Simulation summary

Task: estimate the PET-OMat-S (machine-learned potential) result for Na2Sb2SeS3 (Pm).
Answer: highest zone-centre vibration of the computed cell 249.5 cm⁻¹ and energy of mixing from NaSbSe2 and NaSbS2 in the R-3m structure 3.980 meV/atom

Q: What does PBEsol give for VTaMgO6 (Cm)?
A: The highest zone-centre vibration of the computed cell is 909.3 cm⁻¹, the shear modulus (Hill average) is 30.94 GPa, the Young's modulus (Hill average) is 85.03 GPa, the Poisson's ratio (Hill average) is 0.374, the longitudinal speed of sound in a polycrystal is 5.246 km/s and the transverse speed of sound in a polycrystal is 2.352 km/s.

Task: estimate the r2SCAN result for Li2UF8 (I4/mmm).
Answer: highest zone-centre vibration of the computed cell 590.7 cm⁻¹

Q: What does SevenNet-l3i5 (machine-learned potential) give for Zn8Cd2Se7STe2 (C2)?
A: The highest zone-centre vibration of the computed cell is 269.0 cm⁻¹ and the energy of mixing from CdZn4Se4Te and CdZn4S4Te in the Imm2 structure is 2.397 meV/atom.

Q: What does MACE-MPA-0 (machine-learned potential) give for RuCuAg2Co2 (C2/m)?
A: The highest zone-centre vibration of the computed cell is 225.9 cm⁻¹.

Q: What does rVV10 give for AlN (P-6m2)?
A: The highest zone-centre vibration of the computed cell is 873.2 cm⁻¹.

Q: What does MACE-MPA-0 (machine-learned potential) give for Zr2Bi4Ag3LiO8Se4 (C222)?
A: The highest zone-centre vibration of the computed cell is 576.5 cm⁻¹.

Q: What does SevenNet-0+D3(BJ) (machine-learned potential) give for Ag3Sc2YS6 (P31m)?
A: The highest zone-centre vibration of the computed cell is 329.6 cm⁻¹ and the energy of mixing from YAgS2 and ScAgS2 in the P3m1 structure is -1.840 meV/atom.